First-principles data

compound & space group & measured & method & remark & calculated band gap [eV] \\
\hline
4H-CdBr2 & - & CdBr2 (R-3m): band gap = 4.47 eV & DFT-HSE06 & - & 4.1 \\
Cl1 Cs4 H1 Se1 & I4mm, tetragonal & - & DFT-HSE06 & - & 2.9 \\
Tl2Pt(CN)4 & P21/c & - & DFT-r2SCAN & - & 2.8 \\
PrAgPb & P63mc & - & DFT-HSE06 & 4f levels left out & 0.0 \\
cesium lead chloride Cs6PbCl8 & R-3, rhombohedral & - & DFT-HSE06 & - & 5.5 \\
silver scandium gallium sulfide Ag2ScGaS4 & I-4, tetragonal & - & DFT-HSE06 & - & 3.0 \\
lanthanum gold oxide La3AuO6 & P2/m, monoclinic & - & DFT-HSE06 & - & 3.4 \\
I1 Mg1 O6 Tl1 & P312, trigonal & - & DFT-HSE06 & - & 1.9 \\
dysprosium zinc phosphide DyZn3P3 & P63/mmc, hexagonal & - & DFT-HSE06 & 4f levels left out & 0.8 \\
TlFe2AuBr8 & P-1 & - & DFT-HSE06 & - & 2.5 \\
Mg1 Mn1 O7 P2 & P-1, triclinic & - & DFT-HSE06 & - & 5.6 \\
C6H8ClNO & P21/c, monoclinic & - & DFT-HSE06 & - & 4.3 \\
strontium magnesium copper hydride SrMgCu2H6 & C2/c, monoclinic & - & DFT-HSE06 & - & 2.4 \\
bismuth copper magnesium sulfide BiCuMgS3 & P21/m, monoclinic & - & DFT-r2SCAN & - & 0.8 \\
H12 N3 O7 P1 & R3c, rhombohedral & - & DFT-HSE06 & - & 7.2 \\
calcium zinc hafnium nitride CaZnHf2N4 & Cmcm, orthorhombic & - & DFT-r2SCAN & - & 1.0 \\